Simulation summary

formula; space group; system; method; remark; result
triclinic bismuth zirconium oxide Bi2Zr6O15; P-1; -; r²SCAN; -; magnetic moment 0.00 μB/atom
tetragonal BeBa5B2N6(001); P4/mmm; -; r2SCAN+rVV10; may be polar; surface energy 0.81 J/m2
orthorhombic intermetallic Lu15Ga5Sn4; Cmcm; -; r²SCAN; -; bulk modulus 71 GPa
tetragonal iron gallium aluminum selenide FeGaAlSe4; I-4; -; HSE; -; calculated band gap 2.78 eV
Zr6Hg6C5; P-3m1; -; r²SCAN; -; formation energy -0.64 eV/atom
monoclinic Cs3BS3; P2_1/c; -; r²SCAN; -; "shear modulus 6 GPa; Young's modulus 16 GPa"
hexagonal hafnium sulfide Hf3S4; P6_3/m; -; r²SCAN; -; "density 7.25 g/cm³; energy above competing phases 63 meV/atom; cohesive energy 6.10 eV/atom; states at Fermi level 0.20 per eV per atom"
tetragonal barium scandium oxide BaSc2O; P-4m2; spin-restricted; r²SCAN; -; volume 29.2 Å³/atom
orthorhombic copper magnesium zirconium oxide Cu2MgZrO4(100); Pbcm; -; r²SCAN; -; surface energy 0.83 J/m2
trigonal ZrY2O4F2; P-3m1; -; HSE; -; calculated band gap 5.80 eV
HfAuAl; F-43m; -; r²SCAN; -; "density 11.01 g/cm³; energy above competing phases 25 meV/atom; cohesive energy 5.08 eV/atom"
rhombohedral strontium magnesium thorium fluoride Sr6MgTh6F30(4-3-11); R-3; -; r2SCAN+rVV10; -; surface energy 0.75 J/m2